Simulation summary

Q: What does GGA-PBEsol give for Ca3MgCu2 in P4/mmm (-0.5% biaxial strain in the (100) plane)?
A: The average volume per atom is 24.0 Å³ per atom.